First-principles data

With RPBE on r2SCAN geometries, we obtain for vacancy-mediated Ga diffusion in orthorhombic ZrSi2 in Cmcm (on Si's site, paired with a Si vacancy, axes c < a < b) (remark: not checked against measurements) a vacancy–solute binding energy, positive for attraction of -0.08 eV. With r2SCAN on r2SCAN+rVV10 geometries, we obtain for a surface P atom (bonded to H and 3 In; 0.4 Å below the adsorbate-free surface's top heavy atom) beside the adsorbed product of the step H2 → H* + H* (H2 dissociates at a bond to H) on clean InP(110) slab (areal coverage of 0.68 per square nanometer) (remark: the product may have lower forms) a ground-state Bader charge of P of -0.17 e and a q_Bader(P) with the core hole (hole charge included) of -0.52 e. With optB88-vdW//rev-vdW-DF2, we obtain for SiH3CH3 adsorbed on the (100) face of CoSi terminated by both cobalt and silicon and already bearing 13.7 silicon adatoms per square nanometer (slab area 1.17 × 10⁻¹⁴ cm² per cell) (remark: the same calculation in rev-vdW-DF2 missed its lab check on clean surfaces; it may split as it lands; it binds differently on the clean surface) an adsorption energy relative to that on the clean surface (positive = destabilized) of 0.70 eV. Calculations on an O atom (bonded to 2 In and 2 Zn; 3.22 Å from the defect) at interstitial H (charge +1; as a hydroxyl; nearest metals In at 2.6 Å, In at 2.7 Å, In at 2.8 Å, In at 2.9 Å and Ga at 3.1 Å) in amorphous multicomponent oxide with In, Ga and Zn cations in a mole ratio of 4:2:3 with HSE06 on r2SCAN geometries (remark: such values missed their lab check; a learned potential made the glass) yield a C_Q(¹⁷O) of 1.81 MHz. Calculations on the reaction O-MoCl4* + H2O2 → O-MoCl3(OOH)* + HCl (co-reactant's ligand exchange; following O-H* + MoCl5 → O-MoCl4* + HCl; the grafted Mo is bonded to one O of the surface) on low-cristobalite SiO2(101) with 4.9 single silanol groups per square nanometre (slab model with a 1.63 nm² lateral cell) with transition-state theory on r2SCAN+rVV10 (remark: this method missed its lab check on barriers; a lower path may exist; the products lie above the transition state; the saddle may be that of another motion) yield a log10 of the rate constant in s⁻¹ from the adsorbed state at 400 °C of 8.3. Calculations on N on Si's site near the interface of SiO2 on Si(001) (model 3) (0.8 Å into the amorphous SiO2 from interface 1) with hybrid DFT (HSE06) (remark: one site in one model; shallow levels aren't counted; includes a wider rearrangement of the stack; its rebonding leaves an atom further out short of a bond) yield a stable charge state at the Si VBM of 1 e and a stable charge state at the Si CBM of -1 e. With r2SCAN on HSE06 geometries, we obtain for a Lu–Zr defect pair (Lu_Hf–Zr_Hf) in baddeleyite-type HfO2 (charge 0, spin 1/2, about C1 symmetry, nucleus: O with 3 Hf at 2.04 to 2.20 Å, 2.69 Å from the atom with the most spin) (remark: in a test radical the isotropic part was over 25% off the all-electron value) an isotropic part of the ¹⁷O hyperfine tensor of -14.4 MHz and an axial component of the ¹⁷O hyperfine tensor, (A∥ − A_iso)/2 of -13.1 MHz. Calculations on tetragonal (P42/nmc) Hf0.5Zr0.5O2 with Sn on 6.25% of the cation sites (clamped to the polar phase's (111) plane at -2% biaxial strain, in its own lowest orientation, one quasi-random Hf15Zr15Sn2O64 cell) with r2SCAN+rVV10 (remark: the tetragonal cell is distorted, and is tetragonal only on average) yield a ρ of 8.058 g/cm3 and an effective frequency of the polar phonons of 244 cm^-1. With LAK ΔSCF on r2SCAN geometries, we obtain for a metal with a share of the trapped electrons at an O vacancy holding one H (charge -1; with two electrons trapped on metals) in amorphous multicomponent oxide with In, Ga and Zn cations in a mole ratio of 1:3:6 (remark: not checked against measurements; a learned potential made the glass; some sites may ionize in a larger cell; some sites aren't minima in HSE06; some sites include a lasting rearrangement of the glass; most sites are probably less stable than at charge +1) a 1σ width of the Ga 2p core-level shift (CLS) distribution for the 23 sites where that species is Ga of 0.24 eV. With hybrid DFT (HSE06), we obtain for Ga on Si's site next to interstitial O in 4H-SiC in P63mc (in its lowest form at each charge) (remark: not checked against measurements) a hydrostatic strain-induced shift in formation energy for charge state q = +1 at ΔV/V = -1.5%, with E_F at the valence band maximum of 311 meV, a hydrostatic strain-induced shift in formation energy for charge state q = +1 at ΔV/V = +1.5%, with E_F at the valence band maximum of -303 meV, a change in defect formation energy at -2% biaxial strain in the (001) plane for charge state +1, with the Fermi level at the VBM of 638 meV, a change in defect formation energy at +2% biaxial strain in the (001) plane for charge state +1, with the Fermi level at the VBM of -499 meV, a ΔE_form (-1% strain, uniaxial stress ∥ [100], q = +1, E_F at VBM, most stable orientation) of 151 meV and a ΔE_form (+1% strain, uniaxial stress ∥ [100], q = +1, E_F at VBM, most stable orientation) of -100 meV. Calculations on gaseous Sb(vinyl)2 (name: divinylantimony) with G0W0@ωB97X-D3(BJ)//ωB97X-D3(BJ) (remark: not checked against measurements) yield a BE of occupied level 7 (levels counted from the highest, degeneracies grouped) of 10.9 eV, a BE of occupied level 8 (levels counted from the highest, degeneracies grouped) of 11.1 eV, a BE of occupied level 9 (levels counted from the highest, degeneracies grouped) of 13.9 eV, a BE of occupied level 10 (levels counted from the highest, degeneracies grouped) of 13.9 eV, a BE of occupied level 11 (levels counted from the highest, degeneracies grouped) of 15.3 eV and a BE of occupied level 12 (levels counted from the highest, degeneracies grouped) of 15.8 eV. Calculations on a Pca2_1 ZrO2 (010) slab in vacuum (6 cation layers) (c as the polar axis, adsorbate-free 2×1 supercell of area 54 Å² containing 1 Sr_Zr and 1 V_O, dopants in the first cation layer from the surface) with r2SCAN on r2SCAN+rVV10 geometries (remark: not checked against measurements) yield an E_sol vs. SrO (rock salt, consumed) and ZrO2 (monoclinic, released) of -1.141 eV per Sr and a doping-induced change in the vacuum level difference (dopant-side surface minus opposite surface) of -1.40 eV. With PBEsol on HSE06 geometries, we obtain for Ni on the Ge site in rutile GeO2 in P4_2/mnm (charge -1, spin 1/2, about D2h symmetry, nucleus: Ge with 6 O at 1.81 to 1.92 Å, 3.43 Å from the atom with the most spin, mean of 4 alike) an e²qQ/h of ⁷³Ge of 28.0 MHz and a net spin within the atom's Voronoi cell of 0.004 electrons. Calculations on a Li–Si defect pair (Li_Al–Si_Al) in wurtzite AlN in P6_3mc (charge 0, spin 1/2, about C1 symmetry, nucleus: N with 4 Al at 1.89 to 1.90 Å, 2.88 Å from the atom with the most spin) with PBEsol on HSE06 geometries yield an isotropic part of the nitrogen-14 hyperfine tensor of 2.49 MHz, a ¹⁴N anisotropic hyperfine constant b (A∥ = a + 2b) of 2.51 MHz, a ¹⁴N NQCC of 0.29 MHz and a net spin within the atom's Voronoi cell of 0.047 electrons. Calculations on brittle cleavage along a (0001) sheet of Ta solutes occupying Ru lattice sites in hexagonal Ru in P6_3/mmc (Γ_Ta = 5.26 nm⁻² (1 per 3 primitive 2D cells), cell charge q = 0, cleaved between atomic planes spaced by 2.13 Å) with DFT (r2SCAN) (remark: this method missed its lab check) yield a change in relaxed ideal work of fracture per Ta atom (energy at the new surface minus that in the bulk, negative if embrittling) of -0.28 eV and a relative change in relaxed W_sep vs. the pure crystal of -4.2 %. Calculations on the aqueous cleavage of the Si-Si bond of SiH(OSiH3)2-SiH3 (a cluster model of silicon's native oxide) by water (helped by NH3) (1 M etchant, 3 more waters treated explicitly, associative channel, distinct from the lowest-lying path found) with LC-ωPBE-D3(BJ)/SMD//B3LYP-D4 (remark: this method missed its lab check) yield a Δ‡G at 25 °C (greatest increase from the reactants or any preceding local minimum) of 63.6 kJ mol⁻¹. With PBEsol on rescaled r2SCAN geometries, we obtain for a free-standing 2.14 nm thick (001) film of Ru2Al3 in I4/mmm (15 atomic layers, both faces Al-terminated and cut 1.26 Å above the next Ru layer) (remark: not checked against measurements) an energy ΔE above the bulk crystalline phase (T = 0 K) of 0.112 eV per atom and an excess energy normalized by the nominal surface area at 0 K of 1.43 J/m^2. With DD-PBE0 on HSE06 geometries, we obtain for a F–P defect pair (F_O–P_Si) in tetragonal ZrSiO4 in I4_1/amd (charge -1, spin 1/2, about C1 symmetry, nucleus: P with 3 O at 1.62 to 1.65 Å, part of the defect, 3.06 Å from the atom with the most spin) (remark: this charge is never the stable one) a net spin within the atom's Voronoi cell of 0.041 electrons. Calculations on a Ga atom (bonded to 4 O; 3.96 Å from the defect) at an O vacancy (charge +2; the missing O was bonded to 3 Ga; nearest metals Ga at 1.7 Å, Ga at 2.1 Å, Ga at 2.8 Å, Ga at 3.1 Å and Ga at 3.6 Å) in glassy Ga2O3 with HSE06 on r2SCAN geometries (remark: such values missed their lab check; a learned potential made the glass; includes a lasting rearrangement of the glass) yield a NQCC C_Q for Ga-71 of 16.2 MHz. Calculations on As on Ge's site next to Sb on Ge's site in diamond-cubic Ge in Fd-3m (in its lowest form at each charge) with hybrid DFT (HSE06) (remark: the pair may not be bound) yield a lowest principal elastic dipole moment at charge +2 and E_F = E_v (positive sign: defect expands the lattice) of 7.0 eV, a middle principal elastic dipole moment at charge +2, Fermi level at VBM (sign convention: positive expands the crystal) of 7.3 eV and a largest principal value of the elastic dipole tensor in charge state +2 with the Fermi level at the VBM (positive for lattice expansion) of 7.3 eV. With DFT (r2SCAN), we obtain for Nb on the Al site in tetragonal AlTiN2 in I4_1/amd (ordered phase of the alloy) (remark: not checked against measurements) a heat of solution of niobium (references: bulk Nb and bulk Al) of -0.12 eV. Calculations on HfO2:La (6.25 cat%) in the monoclinic P21/c phase with compensating V_O on 1.56% of sites (polar-phase (001) in-plane lattice, ε_∥ = 0%, this phase in its lowest-energy epitaxial orientation, single quasirandom Hf30La2O63 supercell) with r2SCAN+rVV10 yield an average Born effective charge of La of 4.30 e, an average Born effective charge of Hf of 5.12 e and an average Born effective charge of O of -2.57 e. Calculations on polar Pca2₁ HfO2 containing In on 6.25% of cation sites together with compensating O-site vacancies on 1.56% of O sites ((001) epitaxial film, biaxial strain of 0%, alloy modelled by one Hf30In2O63 SQS, spatially uniform switching via a tetragonal structure) with HSE06 on r2SCAN+rVV10 geometries (remark: not checked against measurements) yield an activation barrier for ferroelectric switching of 65.3 meV per formula unit. With r2SCAN + Kubo-Greenwood on PBEsol geometries, we obtain for randomly distributed substitutional Ru on Mo sites in cubic Mo in Im-3m (concentration of 6.0 per 100 host sites, no thermal vibrations, isotropic average) a residual (zero-temperature) resistivity of 14.1 μΩ cm and a residual electrical resistivity normalized by defect concentration of 2.4 μΩ cm per % of sites. Calculations on Cu on the Bi site in monoclinic BiSbTe3 in P2/m (ordered phase of the alloy) with DD-RSH-CAM yield a nearest-neighbour Cu–Te distance, charge state -2 of 2.60 Å and a Δr(Cu) from the lattice site, q = -2 of 1.11 Å. Calculations on bond cleavage in MoO2Br2* forming MoOBr2* + O* on Si-terminated tetragonal MoSi2(112) after preadsorption of 12.1 O atoms nm⁻² (slab area 1.24 × 10⁻¹⁴ cm² per cell) with harmonic transition-state theory on optB88-vdW//rev-vdW-DF2 (remark: the same calculation in rev-vdW-DF2 missed its lab check on clean surfaces' barriers; the layer has a lower arrangement that the search missed; the surface itself rearranges; may include a further rebuilding of the surface; any barrier to entering the layer is left out; only an estimate, as no saddle converged; may be too fast, as any rise to the separated fragments isn't counted) yield a log₁₀ of the reaction probability per gas-surface collision at 300 °C, without blocking by the layer of 0.0. Calculations on a C atom (in C11H10Co2O5; bonded to O and Co; one of 5 alike) of the adsorbed product of the step CCTBA → CO* + C11H10Co2O5* (CCTBA dissociates at its Co-C bond) on clean α-Al2O3(0001) surface (areal coverage of 0.73 per square nanometer) with r2SCAN ΔSCF on r2SCAN+rVV10 geometries (remark: its lab check passed, but had no case like this; the product may have lower forms; less sure, as electrons probably drifted into a level that the hole pulls down) yield a BE(C 1s) relative to E_vac of the surface prior to adsorption (single-line experimental calibration) of 292.17 eV. With r2SCAN+rVV10, we obtain for initially clean Cu2O(111) with 2.4 adsorbed HCl molecules per nm² (periodic surface cell, 1.24 nm² in area) (remark: a rebuilt layer, which a real surface needn't reach) a broken back-bond count per simulation cell of 13. Calculations on a Zn atom (bonded to 3 O; to 4 O without the defect; 3.83 Å from the defect) at interstitial H (charge -1; as a hydroxyl; nearest metals Zn at 2.4 Å, In at 2.6 Å, In at 2.6 Å, In at 2.7 Å and In at 2.9 Å) in indium zinc oxide (amorphous, 5 In per 1 Zn) with LAK on r2SCAN geometries (remark: such values missed their lab check; a learned potential made the glass; metals trap two of the electrons, and in HSE06 such forms are almost never as stable as charge +1; includes a lasting rearrangement of the glass) yield a C_Q (e²qQ/h) of ⁶⁷Zn of -15.1 MHz. Calculations on an isolated pair of neutral Re and Ir atoms (lowest electronic state found) with scalar-relativistic r2SCAN yield a HOMO energy at 0.45 Å of -2.90 eV, a HOMO energy at 0.5 Å of -3.51 eV, a HOMO energy at 0.6 Å of -3.95 eV, a HOMO energy at 0.7 Å of -3.65 eV, a HOMO energy at 0.8 Å of -3.70 eV and a HOMO energy at 0.9 Å of -4.82 eV. With DFT (r2SCAN), we obtain for a Si dangling bond (backed by three C) near the interface of SiO2 on the polar faces of 4H-SiC (0.8 Å into the 4H-SiC from interface 1, the Si face, (0001), of 4H-SiC against SiO2, total charge 0, reaction: Si-F + H2O → Si-OH + HF) (remark: one path at one site in one model; only H's modes are counted, with one too many at the saddle; not checked against measurements) a ZPE correction to E_a,fwd with ordinary hydrogen (protium) of -0.069 eV, a ZPE correction to the forward barrier (D) of -0.049 eV, a ΔE_ZPE,rev (H) of -0.036 eV, a zero-point correction to the reverse barrier with deuterium of -0.025 eV, a ZPE(final state) − ZPE(initial state), H isotope of -0.033 eV and a zero-point energy contribution to ΔE of reaction, with deuterium of -0.023 eV. Calculations on H on the Te site in rhombohedral Bi3SbTe6 in R-3m (ordered alloy, 6c site with 3 Bi nearest neighbors at an average distance of 3.07 Å) with r2SCAN+rVV10 with HSE06 band edges (remark: a charge may not be stable; a further charge may be stable; this method missed its lab check) yield an upper limit of the stable charge-state range of 1 e and a lower end of the stable charge-state range of -3 e.